Computed values

transition-state theory on optB88-vdW//r2SCAN+rVV10 run on pristine Ir(111), butanethiol adsorbed, supercell area of 1.02 nm² (remark: not checked against measurements) finished: Arrhenius E_des for intact molecular desorption at 250 °C = 1.62 eV, log10 of the rate coefficient for molecular desorption in s⁻¹ at 150 °C = -1.2, log10 of the rate coefficient for molecular desorption in s⁻¹ at 250 °C = 2.5, log10 of the rate coefficient for molecular desorption in s⁻¹ at 350 °C = 5.0, log10 of the rate coefficient for molecular desorption in s⁻¹ at 450 °C = 6.8
r2SCAN+rVV10 run on pristine Cu(111), reaction IMe → C5H7N2* + H* (by C-H scission; IMe = 1,3-dimethylimidazol-2-ylidene), supercell area of 0.88 nm² finished: Bader net atomic charge of the reacting C at the saddle point = 0.21 e, Bader net atomic charge of the reacting H at the saddle point = -0.09 e
transition-state theory with Eckart tunneling on ωB97M-V//ωB97X-D3(BJ) run on the gas-phase silylation Rh(acac)3 + SiH4 → Rh(SiH3)(acac)2 + Hacac, Hacac: acetylacetone (enol), acac: acetylacetonate (remark: not checked against measurements; part of the path wasn't followed, so the barrier may be higher) finished: log10 of the ratio of reaction rate to collision rate at 100 °C in the high-pressure limit = -20.8, log10 of the ratio of reaction rate to collision rate at 200 °C in the high-pressure limit = -17.2, log10 of the ratio of reaction rate to collision rate at 300 °C in the high-pressure limit = -14.7, log10 of the ratio of reaction rate to collision rate at 400 °C in the high-pressure limit = -13.0
ωB97M-V//ωB97X-D3(BJ) run on gas-phase reaction Hf(CH3O)(MeCp)2(CH3) + Si(OH)(NH2)3 → Hf(OSi(NH2)3)(MeCp)2(CH3) + CH3OH, second reactant: a molecular model of a silanol on nitride; surface modeled: silicon nitride (remark: not checked against measurements) finished: 298 K activation enthalpy for the singlet channel measured from the separated-reactant asymptote = -10.6 kJ mol⁻¹
PBEsol (partly with r2SCAN force constants) + T-matrix and Boltzmann transport run on β-silicon nitride, C substituting for Si, BTE-RTA, T = 300 K, off-centre C with q = -2, n_def = 1 × 10^20 cm^-3, phonon–electron scattering omitted (remark: the same calculation in r2SCAN missed its lab check on dopants that give free carriers; the defect's scattering is probably a little low; this method makes the pure crystal's conductivity far too high) finished: phonon frequency at 50% cumulative lattice thermal conductivity = 3.4 THz, phonon MFP at 50% thermal conductivity accumulation = 310 nm
r2SCAN+rVV10//rev-vdW-DF2 run on SiHCl2 adsorbed on Si-terminated tetragonal MoSi2(112) precovered with 4.0 N(CH3)2 per nm², A = 1.24 nm² (remark: the same calculation in rev-vdW-DF2 missed its lab check on clean surfaces; an adsorbed state may be short-lived) finished: change in adsorption energy relative to the clean surface (positive = weaker binding) = 0.74 eV
r2SCAN meta-GGA run on P21/c Hf0.5Zr0.5O2 with 6.25% of the cations replaced by Al, charge-balanced by O vacancies at 1.56% site concentration, lattice-matched to the polar phase's (111) plane under +1% biaxial strain, own minimum-energy orientation, cation disorder from a single Hf15Zr15Al2O63 SQS (remark: not checked against measurements; the monoclinic phase is strongly distorted; linear only in small fields) finished: mean static dielectric constant at fixed strain = 29.8, εr,⊥ (static, clamped), long axis ~55° and twofold axis ~55° to the film's normal, normal within its acute angle = 23.6, smallest eigenvalue of the static εr tensor at zero strain change = 17.7, middle principal static relative permittivity at fixed strain = 27.1, largest principal static dielectric constant at fixed strain = 44.7
transition-state theory on r2SCAN+rVV10 run on pristine W(110), Si2Cl6 adsorbed on a full inhibitor layer of butanethiol (bound by BuSH → C4H9* + S* + ½ H2; 2.7 per nm²), less one molecule per cell,, 10 Pa gas pressure, 1.48 nm² cell (remark: not checked against measurements; with estimated vibrations) finished: log₁₀ of the equilibrium fractional surface coverage of the undissociated molecule at 400 °C, reactions excluded = -9.8